DFT results

Compound; Symmetry; System; Method; Remark; Result
NaCrTiS₄; Cm, no. 8; pressure: 5 GPa; HSE06 hybrid DFT; -; computed E_gap 0.99 eV
Rh₄TiAl₅; P4/mmm, no. 123; in the Rh₄CuAl₅ lattice; DFT-LDA; -; computed E_gap 0.00 eV
Zr₅Zn; P4/mmm, no. 123; -; HSE06 hybrid DFT; -; electronic density of states near the Fermi level (within about 0.2 eV) 0.997 states/eV per atom
Bi₂S₂Se; R-3m, no. 166; -; PET-OMat-S+D3(BJ) (machine-learned potential); -; formation energy per atom -0.42 eV per atom
Hf₂ZrCN₂; P3m1, no. 156; -; r2SCAN meta-GGA; -; lowest zone-center optical phonon frequency (negative if imaginary) 98.76 1/cm
Na₂YScSe₂S₂; P2/m, no. 10; -; r2SCAN meta-GGA; -; "hole effective mass mh* harmonically averaged over directions 0.490 m0; highest Γ-point phonon frequency of the simulation cell 285.3 1/cm; Na₂YScSe₄–Na₂YScS₄ mixing energy (P2/m endmembers as reference) 4.323 meV/atom"
Re3Se4Te2; P-3m1; -; r²SCAN+rVV10; -; lowest zone-center optical phonon frequency (negative if imaginary) 10.33 1/cm
PbMg₂CdTeSSe₂; P1, no. 1; -; PBEsol+SOC; doubtful: it includes the strain energy of another functional's geometry; formation energy per atom -0.73 eV per atom